Zn$_5$Mg$_3$Sr$_4$N$_8$ (P3m1, no. 156)
functional: r2SCANh
net moment: 0.0 μB/atom

CaAs$_2$O$_6$ (P$\bar{3}$1m, no. 162)
functional: r2SCAN+rVV10
energy of formation: -2.0 eV/atom

Mg$_4$CuO$_5$ (C2/m, no. 12)
functional: r2SCAN+U+rVV10
remark: the magnetic order is undecided
net moment: 0.1 μB/atom

Be$_2$Si$_8$C$_9$ (P3m1, no. 156)
functional: hybrid DFT (HSE06)
calculated least direct gap: 1.69 eV

ordered Mg$_{0.5}$Zn$_{0.5}$Br$_2$ (P2/m, no. 10), (102) surface plane
functional: DFT (r2SCAN)
surface energy: 0.1 J/m2

V$_2$O$_3$F$_2$ (C2/m, no. 12), temperature: 300
functional: Boltzmann equation in r2SCAN+U+rVV10
remark: without scattering by spins
mean lattice thermal conductivity at 300 K by the Boltzmann equation in r2SCAN+U: 5.48 W/(m K)
lattice thermal conductivity in r2SCAN+U with dispersion forces at 300 K in the worst direction: 1.42 W/(m K)
ratio of the best direction's lattice thermal conductivity to the worst's at 300 K by the Boltzmann equation in r2SCAN+U: 7.49

VMg$_3$O$_4$ (Pm$\bar{3}$m, no. 221), temperature: 300, mass of: V, mass: 24.3
functional: Boltzmann equation in the hybrid HSE06, with V's mass set to 24.3
mean width of the phonons, as a share of their frequency, at 300 K by the Boltzmann equation in HSE06, with one element's mass changed: 0.66 %
share of the lattice thermal conductivity that is tunnelling between modes at 300 K by the Boltzmann equation in HSE06, with one element's mass changed: 1.31 %
share of the heat-carrying phonons' scattering that is by four-phonon collisions at 300 K by the Boltzmann equation in HSE06, with one element's mass changed: 9.5 %
free path beyond which half of the heat is carried at 300 K by the Boltzmann equation in HSE06, with one element's mass changed: 75.6 nm

CaMgTe2 (P-3m1), (10-11) surface
functional: r2SCAN+rVV10
surface energy: 0.6 J/m2

ordered Hf$_{0.5}$Zr$_{0.5}$Cu (Cm, no. 8), (22$\bar{1}$) surface plane
functional: DFT (r2SCAN)
surface energy: 1.8 J/m2

Fe$_5$O$_8$ (P4$_3$2$_1$2, no. 96)
functional: r2SCAN+U
net moment: 0.3 μB/atom

rock-salt ScSe (Fm-3m)
functional: DFT (r2SCAN)
energy of formation: -1.8 eV/atom

Al$_2$BeSiN$_4$ (Pc, no. 7)
functional: DD-RSH-CAM
calculated excess of the least direct gap over the band gap by DD-RSH-CAM: 0.00 eV

AgGaSi2P4 (I-4)
functional: DFT (r2SCAN)
calculated band gap: 1.4 eV

Ta$_3$Ti$_2$Ca$_4$N$_9$ (P2/m, no. 10)
functional: DFT (r2SCAN)
energy of formation: -1.5 eV/atom

Hf$_3$GeN (Cmcm, no. 63)
functional: DFT (r2SCAN)
density: 12.82 g/cm³
energy above competing phases: -19 meV/atom
cohesive energy: 6.77 eV/atom
states at Fermi level: 0.40 per eV per atom

SnInS$_2$ (R$\bar{3}$m, no. 166)
functional: r2SCAN+rVV10
bulk modulus: 64 GPa

Os$_2$Y$_5$Si (I4/mcm, no. 140)
functional: DFT (r2SCAN)
calculated band gap: 0.0 eV

orthorhombic perovskite YLaO$_3$
functional: DFT (r2SCAN)
bulk modulus: 144 GPa

CaTi2NbIn2 (P4/mmm)
functional: DFT (PBEsol)
shear modulus: 42 GPa
Young's modulus: 106 GPa

MoTa (Cmmm, no. 65)
functional: DFT (r2SCAN)
net moment: 0.0 μB/atom

Na2H (Ibam)
functional: r2SCAN+rVV10, for the best-conducting or the mean polarisation
energy of the lowest plasmon for the best-conducting or the mean polarisation: 2.81 eV

AsP (R3m, no. 160)
functional: r2SCAN+rVV10
net moment: 0.0 μB/atom

WSc$_2$N$_4$ (Fd$\bar{3}$m, no. 227)
functional: an optimally tuned hybrid with spin-orbit coupling
calculated band gap: 1.8 eV

Ca3H3Cl (P4/nmm)
functional: DFT (r2SCAN)
energy of formation: -1.0 eV/atom

Bi$_3$Pb (R$\bar{3}$m, no. 166), without spin polarization
functional: r2SCAN+rVV10
density: 10.02 g/cm³
cohesive energy: 2.64 eV/atom
states at Fermi level: 0.428 per eV per atom

Be$_3$GeP$_2$Te$_2$ (P$\bar{4}$m2, no. 115)
functional: r2SCAN+rVV10
volume: 20 Å³/atom

PbBa$_2$TlO$_6$ (Pmna, no. 53)
functional: r2SCAN+rVV10
energy above competing phases: 78 meV/atom
states at Fermi level: 0.28 per eV per atom

Te$_2$Se (P3$_1$, no. 144)
functional: r2SCAN+rVV10
density: 5.79 g/cm³
cohesive energy: 2.57 eV/atom

WNdN$_3$ (Pna2$_1$, no. 33)
functional: r2SCANh
volume: 13 Å³/atom

LiNbB4 (Immm), spin-orbit: if heavy
functional: linear response in r2SCAN
electron-phonon coupling λ in r2SCAN, with any correction for spin-orbit coupling: 0.42

Gd$_2$O$_3$ (R$\bar{3}$c, no. 167)
functional: DFT (r2SCAN)
shear modulus: 58 GPa
Young's modulus: 154 GPa
observed: Gd2O3 (monoclinic, C2/m): shear modulus 58 GPa (polycrystal, 293 K, zero porosity, read from graph); Gd2O3 (phase not stated): Young's modulus 124 GPa (ceramic, containing about 2% Tb, sintered at 1500 C)

NiBeO$_2$ (P3m1, no. 156)
functional: r2SCAN+U
largest atomic moment: 1.62 μB
magnetisation: 0.00 T
lead of parallel spins over the best other order: -4 meV per magnetic atom